NbRh (Cmmm) by PBEsol+DMFT → largest long-lived d-shell local moment in the paramagnetic state 0.140 μ_B, highest instantaneous on-site magnetic moment of the d electrons 1.738 μ_B, quasiparticle mass enhancement 1.153
Sc2TiO5 (Cmcm) by rigid-ion Morse (force field) (remark: without LO-TO splitting) → ω_max(Γ) 871 cm⁻¹
NaZnSb (No. 216) by BEEF-vdW → E_f -0.21 eV atom⁻¹
ZrTi3Te8 (No. 166), -0.5% [1-100] uniaxial strain by rVV10 → cell volume per atom 29.6 Å3/atom
CsSn2F5 (No. 139) by HSE06+BSE → BSE refractive index at 589 nm 2.214
Sn2GeSTe2 (No. 156), external pressure of 2 GPa by r²SCAN → lowest zone-center optical phonon frequency (negative if imaginary) 53.30 cm⁻¹, average lattice thermal conductivity at 300 K 1.017 W/(m·K), lattice thermal conductivity κL along c at 300 K 0.855 W/(m·K), orientation-averaged phonon thermal conductivity at 300 K for isotopically pure material 1.020 W/(m·K)
Ti3N2O3 (No. 63) by r²SCAN → theoretical lowest direct band-gap energy E_dir 1.949 eV
HfZr3C2N2 (No. 47) by PET-MAD-S 1.6 (machine-learned potential) → E_f -1.58 eV atom⁻¹
Ag2CuPS4 (I-4) by DD-RSH-CAM → theoretical lowest direct band-gap energy E_dir 2.941 eV
C3Ge2Si (No. 156) by GFN1-xTB (tight binding) → cell volume per atom 12.0 Å3/atom
MgMoS4 (No. 13) by r²SCAN → density of states within about 0.4 eV of the Fermi energy 0.195 states/eV per atom
MgHg2ZnSe4 (P-42m) by r²SCAN (remark: without LO-TO splitting) → ω_max(Γ) 283 cm⁻¹
SrCu5 (F-43m) by MS-B86bl → E_f 0.12 eV atom⁻¹
spinel ZnGa2O4, external pressure of 3 GPa by GGA-PBEsol → lowest zone-center optical phonon frequency (negative if imaginary) 127.0 cm⁻¹, average lattice thermal conductivity at 300 K 25.89 W/(m·K), orientation-averaged phonon thermal conductivity at 300 K for isotopically pure material 26.32 W/(m·K) [measured: ZnGa2O4 (spinel, Fd-3m) at ambient pressure: thermal conductivity 22.1 W/(m K) (single crystal, 298 K)]
W4SiC2P (P-6m2) by PET-OMAD-S (machine-learned potential) → E_f -0.02 eV atom⁻¹
BaSrZn (F-43m) by HSE (remark: without LO-TO splitting) → ω_max(Γ) 94 cm⁻¹
Pt3Ag2 (No. 164) by r²SCAN → E_f -0.04 eV atom⁻¹
Pb3Zn2S5 (No. 166) by rev-vdW-DF2 (remark: doubtful: the gap is so narrow that the bands may be inverted) → average electron effective mass 0.22 mₑ
Ni3In2Sn (P6/mmm) by SG4 → density of states within about 0.2 eV of the Fermi energy 0.556 states/eV per atom
AlInGa4P2As4 (C222) by HSEsol → hole eff. mass (directional harmonic avg.) 0.189 mₑ, modulus of rigidity (Hill average) 46.49 GPa, Young's modulus E in the Hill approximation 116.8 GPa, highest zone-center phonon frequency of the computed cell 390.7 cm⁻¹, mixing enthalpy with respect to I-4m2 InGa2PAs2 and I-4m2 AlGa2PAs2 -0.048 meV per atom, Poisson's ratio (Voigt–Reuss–Hill average) 0.256
Cd4As5P3 (No. 3) by AM05 → E_f -0.05 eV atom⁻¹
Nb3Rh (Pm-3n), -1% biaxial strain in the (111) plane by GGA-PBEsol → lowest zone-center optical phonon frequency (negative if imaginary) 107.2 cm⁻¹
Al4AsSb3 (No. 115), -2% [100] uniaxial strain by r²SCAN → unit-cell parameter c 12.21 Å, calculated density 4.139 g/cm³, nearest-neighbor distance averaged over all atoms 2.594 Å, shortest Sb–neighbor distance in the first coordination shell 2.641 Å, distance from antimony to the furthest atom in its first coordination sphere 2.656 Å, average Poisson strain 0.488 %
TaV3CN (No. 8) by r2SCAN+SOC (remark: doubtful: it includes the strain energy of another functional's geometry) → E_f -0.80 eV atom⁻¹
1T-NbS2 (No. 164) by LDA → density of states within about 0.4 eV of the Fermi energy 0.538 states/eV per atom
FeNi5 (No. 189) by PBEsol+DMFT → largest long-lived d-shell local moment in the paramagnetic state 2.563 μ_B, highest instantaneous on-site magnetic moment of the d electrons 2.782 μ_B
Zr2Ti2PdPt3Si4 (No. 42) by r²SCAN → theoretical band gap 1.16 eV
TiPtSi (No. 186), in the unit cell of TiCoSi by GGA-PBEsol → bulk resistivity at room temperature 29.2 micro-ohm cm
ZrVSi2O7 (C2) by r²SCAN → E_f -3.05 eV atom⁻¹
CsRbCaCl4 (No. 107), (001) plane strained biaxially by -2.4% by AM05 → strain energy 5.662 meV per atom, average of the two in-plane principal stresses (tension taken as positive) -1.107 GPa
CuAu-ordered CuInS2, (110) plane strained biaxially by +3% by HSE → theoretical lowest direct band-gap energy E_dir 1.087 eV, strain energy 8.064 meV per atom, average of the two in-plane principal stresses (tension taken as positive) 1.954 GPa [measured: unstrained CuInS2 (chalcopyrite, I-42d): band gap 1.53 eV]
PbSnO3 (C2/m) by r2SCAN+rVV10 (remark: without LO-TO splitting) → ω_max(Γ) 641 cm⁻¹